| Crystal | Space group | System | Theory | Remark | Substitution energy E_sub [eV] |
|---|---|---|---|---|---|
| CsKMgPb | Ama2 | Na substituting for K, 1 in 8 | r²SCAN+SOC | doubtful: it includes the strain energy of another functional's geometry | 0.31 |
| MoSi₅C₆ | P3m1 | Ga_Si (site 4 of 5), 1 in 20 | r²SCAN+SOC | - | 1.88 |